Computed values

DFT-HSE06 run on NbMo5 [C2/m], (010) surface, 8.9 Å film (remark: doubtful: it includes the strain energy of another functional's geometry) finished: surface energy = 3.13 J/m2
DFT (LDA) run on Ga2AlBAs4(010) slab [Cm], 5.7 Å thick film (remark: doubtful: it includes the strain energy of another functional's geometry) finished: surface energy = 0.87 J/m2
MACE-MPA-0 (machine-learned potential) run on BaPdCl4 [Pbcn], (010) surface, 18.6 Å film finished: surface energy = 0.17 J/m2
SG4 run on In2GeSTe2(110) slab [I4mm], 5.9 Å thick film (remark: doubtful: it includes the strain energy of another functional's geometry) finished: surface energy = 0.16 J/m2
optB88-vdW run on Rb2Te5 [C2/m], (110) surface, 13.5 Å film (remark: doubtful: it includes the strain energy of another functional's geometry) finished: surface energy = 0.24 J/m2
HISS run on Nb5Ru6Pt(001) slab [Immm], 6.3 Å thick film (remark: doubtful: it includes the strain energy of another functional's geometry) finished: surface energy = 3.11 J/m2
DFT-HSE06 run on Sc4Pd2AuGa(10-10) slab [R-3m], 5.4 Å thick film (remark: doubtful: it includes the strain energy of another functional's geometry) finished: surface energy = 1.42 J/m2
DFT (LDA) run on α-NaAlH4(101) slab, 13.5 Å thick film (remark: doubtful: it includes the strain energy of another functional's geometry) finished: surface energy = 0.31 J/m2
DFT-HSE06 run on V4MoPt5(110) slab [P4/mmm], 5.7 Å thick film (remark: doubtful: it includes the strain energy of another functional's geometry) finished: surface energy = 2.95 J/m2
SevenNet-l3i5 (machine-learned potential) run on Pd8AuZn2(100) slab [C2/m], 13.1 Å thick film finished: surface energy = 1.38 J/m2
DFT-PBEsol run on TaWN [P31m], (10-10) surface, 9.0 Å film finished: surface energy = 2.83 J/m2
rev-vdW-DF2 run on La4ZnAl2 [R-3m], (10-11) surface, 13.4 Å film (remark: doubtful: it includes the strain energy of another functional's geometry) finished: surface energy = 1.05 J/m2
DFT-PBEsol run on La2AuGe(110) slab [P4/mmm], 7.7 Å thick film finished: surface energy = 0.82 J/m2
DFT-r2SCAN run on MgZrN2(101) slab [I41/amd], 12.0 Å thick film finished: surface energy = 1.64 J/m2
EAM (force field) run on Co2Pd2Ni3(11-20) slab [R3m], 3.9 Å thick film finished: surface energy = 1.95 J/m2
DFT-HSE06 run on CaPtH4(100) slab [Immm], 7.7 Å thick film finished: surface energy = 0.49 J/m2